Calculated properties

When Hf on Zn's site in ZnInGaO4 (R3m) (ordered model, charge +2, no free-carrier scattering, 1e20 defects/cm³) is calculated with PBEsol (partly with r2SCAN force constants) + T-matrix and Boltzmann transport (remark: the same calculation in r2SCAN missed its lab check on dopants that give free carriers; the defect's scattering is probably a little low; the real, disordered material conducts heat much less well), the c-axis lattice thermal conductivity κ_L at 300 K is 14.2 W m⁻¹ K⁻¹.
We ran r2SCAN + T-matrix and Boltzmann transport on Bi on As's site in zinc-blende InAs (F-43m) (neutral) (remark: this method missed its lab check; the host's gap nearly or wholly closes in this functional) and found that its k_L (300 K, defect conc. 1e17 cm⁻³) is 24.1 W m⁻¹ K⁻¹, its lattice thermal conductivity κ_L (300 K, 1e18 defects/cm³) is 23.5 W m⁻¹ K⁻¹, its lattice heat conductivity for 1 × 10¹⁹ defects per cubic centimeter at 300 K is 20.4 W m⁻¹ K⁻¹, its k_ph (300 K, defect conc. 1e20 cm⁻³) is 13.4 W m⁻¹ K⁻¹ and its phonon thermal conductivity at 300 K and a defect density of 1 × 10²¹ cm⁻³ is 6.58 W m⁻¹ K⁻¹.
When a Ni-for-In substitution (Ni_{In}) in bixbyite diindium trioxide (#206) (S6-symmetric In site, charge -1, 2 unpaired electrons, no free-carrier scattering, 1e20 defects/cm³) is calculated with PBEsol (partly with r2SCAN force constants) + T-matrix and Boltzmann transport (remark: the same calculation in r2SCAN missed its lab check on dopants that give free carriers; the defect's scattering is probably a little low; leaves out scattering by the defect's spin or reorientation), the lattice contribution to thermal conductivity at 300 K including boundary scattering with L_b = 20 nm is 3.48 W m⁻¹ K⁻¹, the lattice contribution to thermal conductivity at 300 K including boundary scattering with L_b = 100 nm is 5.82 W m⁻¹ K⁻¹ and the lattice contribution to thermal conductivity at 300 K including boundary scattering with L_b = 1000 nm is 9.81 W m⁻¹ K⁻¹.
We ran PBEsol (partly with r2SCAN force constants) + T-matrix and Boltzmann transport on a Nb-for-Ga substitution (Nb_{Ga}) in beta-gallium sesquioxide (#12) (octahedral Ga site, charge +1, 1 unpaired electron, no free-carrier scattering, averaged over directions) (remark: the same calculation in r2SCAN missed its lab check on dopants that give free carriers; the defect's scattering is probably a little low; leaves out scattering by the defect's spin or reorientation) and found that its k_L (300 K, defect conc. 1e17 cm⁻³) is 17.0 W m⁻¹ K⁻¹, its lattice thermal conductivity κ_L (300 K, 1e18 defects/cm³) is 16.9 W m⁻¹ K⁻¹, its lattice heat conductivity for 1 × 10¹⁹ defects per cubic centimeter at 300 K is 16.8 W m⁻¹ K⁻¹, its k_ph (300 K, defect conc. 1e20 cm⁻³) is 15.5 W m⁻¹ K⁻¹ and its phonon thermal conductivity at 300 K and a defect density of 1 × 10²¹ cm⁻³ is 10.7 W m⁻¹ K⁻¹.
When a Ga-for-Be substitution (Ga_{Be}) in wurtzite beryllium monoxide (charge -1, no free-carrier scattering, 1e20 defects/cm³, averaged over directions) is calculated with HSE06 (partly with r2SCAN force constants) + T-matrix and Boltzmann transport (remark: the same calculation in r2SCAN missed its lab check on dopants that give free carriers; the defect's scattering is probably a little low), the phonon thermal conductivity at 300 K with defect-induced force-constant changes but no mass difference is 136 W m⁻¹ K⁻¹.
When a Sr-for-Si substitution (Sr_{Si}) in zinc-blende GeSi (ordered model, neutral, Sr relaxed off the site, like an interstitial beside a vacancy) is calculated with r2SCAN + T-matrix and Boltzmann transport (remark: this method missed its lab check; rough, as its electronic state depends on the k-points; the real, disordered material conducts heat much less well; rough, as an atom is too loosely held to be harmonic; sensitive to a small gap between the defect's levels), the k_L (300 K, defect conc. 1e17 cm⁻³) is 126 W m⁻¹ K⁻¹, the lattice thermal conductivity κ_L (300 K, 1e18 defects/cm³) is 116 W m⁻¹ K⁻¹, the lattice heat conductivity for 1 × 10¹⁹ defects per cubic centimeter at 300 K is 74.0 W m⁻¹ K⁻¹ and the k_ph (300 K, defect conc. 1e20 cm⁻³) is 26.7 W m⁻¹ K⁻¹.
When W on Ga's site in wurtzite GaN (P63mc) (charge +1, 2 unpaired electrons, no free-carrier scattering, 1e20 defects/cm³, averaged over directions) is calculated with PBEsol (partly with r2SCAN force constants) + T-matrix and Boltzmann transport (remark: the same calculation in r2SCAN missed its lab check on dopants that give free carriers; the defect's scattering is probably a little low; leaves out scattering by the defect's spin or reorientation; from a small supercell, whose images affect the defect strongly), the lattice contribution to thermal conductivity at 300 K including boundary scattering with L_b = 20 nm is 15.7 W m⁻¹ K⁻¹, the lattice contribution to thermal conductivity at 300 K including boundary scattering with L_b = 100 nm is 32.4 W m⁻¹ K⁻¹ and the lattice contribution to thermal conductivity at 300 K including boundary scattering with L_b = 1000 nm is 52.9 W m⁻¹ K⁻¹.
We ran PBEsol (partly with r2SCAN force constants) + T-matrix and Boltzmann transport on interstitial Fe in rutile SnO2 (P42/mnm) (charge +2, 4 unpaired electrons, no free-carrier scattering, 1e20 defects/cm³, averaged over directions) (remark: the same calculation in r2SCAN missed its lab check on dopants that give free carriers; the defect's scattering is probably a little low; leaves out scattering by the defect's spin or reorientation) and found that its lattice contribution to thermal conductivity at 300 K including boundary scattering with L_b = 20 nm is 8.24 W m⁻¹ K⁻¹, its lattice contribution to thermal conductivity at 300 K including boundary scattering with L_b = 100 nm is 13.4 W m⁻¹ K⁻¹ and its lattice contribution to thermal conductivity at 300 K including boundary scattering with L_b = 1000 nm is 19.6 W m⁻¹ K⁻¹.
We ran PBEsol (partly with r2SCAN force constants) + T-matrix and Boltzmann transport on W at an interstitial site (Wᵢ) in c-boron nitride (neutral, 1e20 defects/cm³) (remark: the same calculation in r2SCAN missed its lab check; from a small supercell, whose images affect the defect strongly) and found that its lattice thermal conductivity at 300 K with defect scattering from force-constant changes only (defect mass neglected) is 227 W m⁻¹ K⁻¹.
We ran r2SCAN + T-matrix and Boltzmann transport on a Gd-for-C substitution (Gd_{C}) in 4H-carborundum (4H polytype, quasi-cubic (k) C site, charge +2, 1 unpaired electron, Gd relaxed off the site, no free-carrier scattering, averaged over directions) (remark: this method missed its lab check on dopants that give free carriers; the defect's scattering is probably a little low; leaves out scattering by the defect's spin or reorientation; may not be converged in the phonon mesh; rough, as it's largely extrapolated to long waves) and found that its phonon thermal conductivity at 300 K and a defect density of 1 × 10²¹ cm⁻³ is 23.0 W m⁻¹ K⁻¹.
When interstitial Al in zinc-blende InP (F-43m) (charge +2, 1 unpaired electron, no free-carrier scattering, 1e20 defects/cm³) is calculated with r2SCAN + T-matrix and Boltzmann transport (remark: this method missed its lab check on dopants that give free carriers; the defect's scattering is probably a little low; leaves out scattering by the defect's spin or reorientation), the lattice contribution to thermal conductivity at 300 K including boundary scattering with L_b = 20 nm is 3.32 W m⁻¹ K⁻¹, the lattice contribution to thermal conductivity at 300 K including boundary scattering with L_b = 100 nm is 6.78 W m⁻¹ K⁻¹ and the lattice contribution to thermal conductivity at 300 K including boundary scattering with L_b = 1000 nm is 14.3 W m⁻¹ K⁻¹.
When Bi replacing Al in α-Al2O3 (charge state +2, free-carrier scattering neglected, defect concentration 1 × 10²⁰ cm⁻³, directionally averaged) is calculated with PBEsol (partly with r2SCAN force constants) + T-matrix and Boltzmann transport (remark: the same calculation in r2SCAN missed its lab check on dopants that give free carriers; the defect's scattering is probably a little low; may not be converged in the phonon mesh), the lattice contribution to thermal conductivity at 300 K including boundary scattering with L_b = 20 nm is 10.0 W m⁻¹ K⁻¹, the lattice contribution to thermal conductivity at 300 K including boundary scattering with L_b = 100 nm is 14.6 W m⁻¹ K⁻¹ and the lattice contribution to thermal conductivity at 300 K including boundary scattering with L_b = 1000 nm is 19.6 W m⁻¹ K⁻¹.